Calculated properties

crystal  case  method  remark  surface energy (mean of both faces, relative to the equally strained crystal) [J/m²]  energy relative to the bulk monoclinic (P21/c) phase without strain [meV per cation]  energy of the equally strained crystal that it was cut from relative to the bulk monoclinic (P21/c) phase without strain [meV per cation]  magnitude of the difference between its faces' vacuum levels [eV]
unsupported (110) nanosheet comprising 8 cationic layers of m-HfO2 (P21/c)  at +1.5% biaxial strain, bare  HSE06 on r2SCAN+rVV10 geometries  not checked against measurements  1.47  457.5  11.4  0.00